hybrid DFT (HSE06) gives the O–Sc complex (O_i–Sc_Si) in 4H-carborundum in P63mc, no. 186 (4H polytype, charge 0, spin 1/2, on the quasi-cubic site of Si, about Cs symmetry, nucleus: Si with 1 O at 1.66 Å and 3 C at 1.84 to 1.86 Å, 2.66 Å from the atom with the most spin) (remark: the isotropic part lacks core polarization) a ²⁹Si principal hyperfine coupling constant (smallest in magnitude) of -30.1 MHz, a middle principal silicon-29 HFC value by magnitude of -30.5 MHz and a largest-magnitude principal value of the ²⁹Si hyperfine tensor of -43.8 MHz.